First-principles data

CdTe/Cd0.625Mg0.375Te on CdTe(001) was studied in HSE06 with spin–orbit coupling, where its conduction band step from CdTe to Cd0.625Mg0.375Te equals 0.337 eV, its valence band step from Cd0.625Mg0.375Te to CdTe equals 0.227 eV, its theoretical band gap of CdTe equals 1.266 eV and its theoretical band gap of Cd0.625Mg0.375Te equals 1.831 eV.

the interface of InGaP (62.5% In) with SiGe (96.875% Ge), (110) orientation, at the in-plane lattice constant of GaAs was studied in HSE06 with spin–orbit coupling (remark: this method failed a lab check: barrier for electrons), where its conduction band step from In0.625Ga0.375P to Si0.03125Ge0.96875 equals -0.133 eV.

the interface of CdMgS (6.25% Cd) with AlPSb (25% Sb), (110) orientation, at the in-plane lattice constant of Ge was studied in HSE06 with spin–orbit coupling (remark: this method failed a lab check: barrier for electrons), where its conduction band step from Cd0.0625Mg0.9375S to AlP0.75Sb0.25 equals -0.305 eV.

the interface of SrZr0.5Sn0.5O3 with PbSnO3, (001) orientation, at the in-plane lattice constant of PbSnO3 was studied in a dielectric-dependent hybrid with spin–orbit coupling (remark: this method failed a lab check: barrier for electrons), where its conduction band step from SrZr0.5Sn0.5O3 to PbSnO3 equals -2.508 eV.

the interface of β-(Al0.125Ga0.875)2O3 with β-Al0.25In0.25Ga1.5O3, (001) orientation, at the in-plane lattice constant of β-Ga2O3 was studied in a dielectric-dependent hybrid with spin–orbit coupling, where its conduction band step from β-(Al0.125Ga0.875)2O3 to β-Al0.25In0.25Ga1.5O3 equals -0.195 eV, its theoretical band gap of β-(Al0.125Ga0.875)2O3 equals 5.231 eV and its theoretical band gap of β-Al0.25In0.25Ga1.5O3 equals 5.036 eV.

Within HSE06 with spin–orbit coupling, the interface of InAlN (18.75% In) with InGaN (6.25% In), (0001) orientation, at the in-plane lattice constant of ZnO is found to have a conduction band step from In0.1875Al0.8125N to In0.0625Ga0.9375N of -0.535 eV, a theoretical band gap of In0.1875Al0.8125N of 3.665 eV and a theoretical band gap of In0.0625Ga0.9375N of 2.900 eV.

Within a dielectric-dependent hybrid with spin–orbit coupling, the interface of K0.5Ag0.5NbO3 with KNbO3, (001) orientation, at the in-plane lattice constant of KNbO3 (remark: this method failed a lab check: barrier for electrons) is found to have a conduction band step from K0.5Ag0.5NbO3 to KNbO3 of -0.081 eV.

the interface of InAlAs (56.25% In) with ZnCdSe (56.25% Zn), (110) orientation, at the in-plane lattice constant of InP was studied in HSE06 with spin–orbit coupling (remark: this method failed a lab check: barrier for electrons), where its conduction band step from In0.5625Al0.4375As to Zn0.5625Cd0.4375Se equals -0.274 eV.

Within a dielectric-dependent hybrid with spin–orbit coupling, the interface of La0.5Y0.5LuO3 with YLuO3, (001) orientation, at the in-plane lattice constant of LaInO3 (remark: this method failed a lab check: barrier for electrons) is found to have a conduction band step from La0.5Y0.5LuO3 to YLuO3 of -0.221 eV.

the interface of β-Al0.75In0.25GaO3 with β-(Al0.125Ga0.875)2O3, (001) orientation, at the in-plane lattice constant of β-Al0.75In0.25GaO3 was studied in a dielectric-dependent hybrid with spin–orbit coupling, where its conduction band step from β-Al0.75In0.25GaO3 to β-(Al0.125Ga0.875)2O3 equals -0.255 eV, its theoretical band gap of β-Al0.75In0.25GaO3 equals 5.496 eV and its theoretical band gap of β-(Al0.125Ga0.875)2O3 equals 5.229 eV.

Within HSE06 with spin–orbit coupling, Al0.3125Ga0.6875N/In0.125Al0.875N on AlN(0001) is found to have a conduction band step from Al0.3125Ga0.6875N to In0.125Al0.875N of 0.222 eV, a theoretical band gap of Al0.3125Ga0.6875N of 3.965 eV and a theoretical band gap of In0.125Al0.875N of 4.462 eV.

the interface of NaTa0.5Sb0.5O3 with LaAl0.5Sc0.5O3, (001) orientation, at the in-plane lattice constant of LaAl0.5Sc0.5O3 was studied in a dielectric-dependent hybrid with spin–orbit coupling (remark: this method failed a lab check: barrier for electrons), where its conduction band step from NaTa0.5Sb0.5O3 to LaAl0.5Sc0.5O3 equals 1.715 eV.

In0.3125Al0.625Ga0.0625P/In0.5Ga0.5As0.25P0.75 on GaAs(110) was studied in HSE06 with spin–orbit coupling, where its conduction band step from In0.3125Al0.625Ga0.0625P to In0.5Ga0.5As0.25P0.75 equals -0.036 eV, its valence band step from In0.5Ga0.5As0.25P0.75 to In0.3125Al0.625Ga0.0625P equals -0.506 eV, its theoretical band gap of In0.3125Al0.625Ga0.0625P equals 2.190 eV and its theoretical band gap of In0.5Ga0.5As0.25P0.75 equals 1.648 eV.

Within HSE06 with spin–orbit coupling, the interface of AlAs with GaAsSb (25% Sb), (001) orientation, at the in-plane lattice constant of GaAs is found to have a conduction band step from AlAs to GaAs0.75Sb0.25 of -0.049 eV, a valence band step from GaAs0.75Sb0.25 to AlAs of -0.981 eV, a theoretical band gap of AlAs of 1.971 eV and a theoretical band gap of GaAs0.75Sb0.25 of 0.941 eV.

the interface of CaZrO3 with LaAl0.25Sc0.75O3, (001) orientation, at the in-plane lattice constant of LaAl0.25Sc0.75O3 was studied in a dielectric-dependent hybrid with spin–orbit coupling (remark: this method failed a lab check: barrier for electrons), where its conduction band step from CaZrO3 to LaAl0.25Sc0.75O3 equals 0.639 eV.

Within HSE06 with spin–orbit coupling, the interface of AlAsSb (87.5% Sb) with In0.625Ga0.375As0.625Sb0.375, (110) orientation, at the in-plane lattice constant of InAs is found to have a conduction band step from AlAs0.125Sb0.875 to In0.625Ga0.375As0.625Sb0.375 of -1.077 eV, a valence band step from In0.625Ga0.375As0.625Sb0.375 to AlAs0.125Sb0.875 of -0.154 eV, a theoretical band gap of AlAs0.125Sb0.875 of 1.487 eV and a theoretical band gap of In0.625Ga0.375As0.625Sb0.375 of 0.256 eV.

In0.25Al0.75Sb/In0.9375Ga0.0625As on GaSb(110) was studied in HSE06 with spin–orbit coupling, where its conduction band step from In0.25Al0.75Sb to In0.9375Ga0.0625As equals -1.297 eV, its valence band step from In0.9375Ga0.0625As to In0.25Al0.75Sb equals 0.431 eV, its theoretical band gap of In0.25Al0.75Sb equals 1.079 eV and its theoretical band gap of In0.9375Ga0.0625As equals 0.214 eV.

the interface of GaAs with AlGaAs (37.5% Al), (001) orientation, at the in-plane lattice constant of GaAs was studied in HSE06 with spin–orbit coupling, where its conduction band step from GaAs to Al0.375Ga0.625As equals 0.293 eV, its valence band step from Al0.375Ga0.625As to GaAs equals 0.216 eV, its theoretical band gap of GaAs equals 1.304 eV and its theoretical band gap of Al0.375Ga0.625As equals 1.812 eV.

Within HSE06 with spin–orbit coupling, the interface of InGaP (87.5% In) with In0.25Ga0.75As0.6875P0.3125, (001) orientation, at the in-plane lattice constant of InP is found to have a conduction band step from In0.875Ga0.125P to In0.25Ga0.75As0.6875P0.3125 of -0.105 eV, a valence band step from In0.25Ga0.75As0.6875P0.3125 to In0.875Ga0.125P of -0.428 eV, a theoretical band gap of In0.875Ga0.125P of 1.345 eV and a theoretical band gap of In0.25Ga0.75As0.6875P0.3125 of 0.812 eV.

Within HSE06 with spin–orbit coupling, the interface of GaAsP (6.25% P) with GaAsP (37.5% P), (110) orientation, at the in-plane lattice constant of GaAs is found to have a conduction band step from GaAs0.9375P0.0625 to GaAs0.625P0.375 of 0.101 eV, a valence band step from GaAs0.625P0.375 to GaAs0.9375P0.0625 of 0.099 eV, a theoretical band gap of GaAs0.9375P0.0625 of 1.349 eV and a theoretical band gap of GaAs0.625P0.375 of 1.548 eV.

the interface of InGaSb (12.5% In) with AlSb, (001) orientation, at the in-plane lattice constant of GaSb was studied in HSE06 with spin–orbit coupling, where its conduction band step from In0.125Ga0.875Sb to AlSb equals 0.516 eV, its valence band step from AlSb to In0.125Ga0.875Sb equals 0.487 eV, its theoretical band gap of In0.125Ga0.875Sb equals 0.453 eV and its theoretical band gap of AlSb equals 1.456 eV.

Within a dielectric-dependent hybrid with spin–orbit coupling, the interface of Ca0.5Pb0.5Sn0.75Ti0.25O3 with KTa0.25Sb0.75O3, (001) orientation, at the in-plane lattice constant of Ca0.5Pb0.5Sn0.75Ti0.25O3 (remark: this method failed a lab check: barrier for electrons) is found to have a conduction band step from Ca0.5Pb0.5Sn0.75Ti0.25O3 to KTa0.25Sb0.75O3 of -1.991 eV.

In0.5625Al0.4375As/AlAs0.375Sb0.625 on AlAs0.375Sb0.625(110) was studied in HSE06 with spin–orbit coupling, where its conduction band step from In0.5625Al0.4375As to AlAs0.375Sb0.625 equals 0.634 eV, its valence band step from AlAs0.375Sb0.625 to In0.5625Al0.4375As equals -0.234 eV, its theoretical band gap of In0.5625Al0.4375As equals 1.095 eV and its theoretical band gap of AlAs0.375Sb0.625 equals 1.495 eV.

the interface of ZnMgS (37.5% Zn) with AlPSb (18.75% Sb), (110) orientation, at the in-plane lattice constant of Ge was studied in HSE06 with spin–orbit coupling (remark: this method failed a lab check: barrier for electrons), where its conduction band step from Zn0.375Mg0.625S to AlP0.8125Sb0.1875 equals -0.294 eV.